DFT results

r²SCAN predicts that Zn2HfO4 [C2/m] has an electron effective mass of 0.38 electron masses. r²SCAN predicts that Sc4O4S3 [Amm2] has an energy above hull of 52 meV/atom, a cohesive energy of 6.29 eV/atom and a density of 3.63 g/cm³. r²SCAN gives Ba6AmCl2F12 [P-6] a magnetic moment of 0.3 μB per atom. r²SCAN predicts that Na2PbNpF8 [Pmmm] has an electron mass (along a) of 17 m_e and an electron mass (along b) of 19 m_e. r2SCAN+rVV10 gives Cs2Ag2SnS4 [P42/mcm] a mean Bader basin volume (Cs) of 37.4 Å³, a mean Bader basin volume (Ag) of 22.6 Å³, a mean Bader basin volume (Sn) of 16.3 Å³ and a mean Bader basin volume (S) of 31.5 Å³. r²SCAN gives Y3Pd12Bi [P4/mmm] a states at the Fermi level of 0.28 per eV per atom. r²SCAN predicts that Fe2Pt2Cu [C2/m] has a states at the Fermi level per eV per atom of its element (Fe 3d) of 0.57, a states at the Fermi level per eV per atom of its element (Pt 5d) of 0.25 and a states at the Fermi level per eV per atom of its element (Cu 3d) of 0.12. r²SCAN predicts that CaAu2GaSn [P4/nmm] has a resistivity times mean free path along worst axis of 31.8 ×10⁻¹⁶ Ω m². HSE06 predicts that Ba2Cu2O3 [C2/m] has a calculated band gap of 3.5 eV. r²SCAN predicts that CaLaIrO6 [P-31c] has a nearest neighbours (Ir–O) of 1.90 Å, a nearest neighbours (Ca–O) of 2.30 Å and a nearest neighbours (La–O) of 2.43 Å. r²SCAN gives monoclinic cadmium hydroxide a nearest neighbours (O–H) of 0.96 Å and a nearest neighbours (Cd–O) of 2.25 Å. r²SCAN gives L21 SmAu2In a mean Bader basin volume (Sm) of 17.3 Å³, a mean Bader basin volume (Au) of 24.8 Å³ and a mean Bader basin volume (In) of 19.8 Å³.